{"compound": "bare a-HfO₂", "system": "surface O atom (bonded to H and 2 Hf; 0.5 Å below the adsorbate-free surface's top heavy atom) beside reacted HBr (split into Br (on Hf) and H (on O)), adsorbed at a surface density of 0.84 × 10¹⁴ per cm²", "method": "PBEsol ΔSCF on r2SCAN+rVV10 geometries", "remark": "its lab check passed, but had no case like this; one small patch, and a learned potential made the glass; other products may be lower", "core-level O 1s binding energy (from the vacuum level of the adsorbate-free surface, calibrated to one measured line) [eV]": 537.20, "core-level O 1s binding-energy shift (relative to the substrate's own line) [eV]": 1.43}
{"compound": "OH-terminated α-cristobalite SiO₂(101) bearing 4.9 single Si–OH groups per square nanometer", "system": "surface O atom (bonded to Si, and to Ta of the adsorbate; 0.1 Å above the adsorbate-free surface's top heavy atom) beside the adsorbed product of the step O-Ta(NMe2)4* + NH3 → O-Ta(NH2)(NMe2)3* + HNMe2 (earlier: Ta(NMe2)5 binds at O-H and loses NMe2 as HNMe2), adsorbed at a surface density of 0.61 × 10¹⁴ per cm²", "method": "PBEsol ΔSCF on r2SCAN+rVV10 geometries", "remark": "its lab check passed, but had no case like this; the product may have lower forms", "core-level O 1s binding energy (from the vacuum level of the adsorbate-free surface, calibrated to one measured line) [eV]": 536.46, "core-level O 1s binding-energy shift (relative to the substrate's own line) [eV]": -1.48}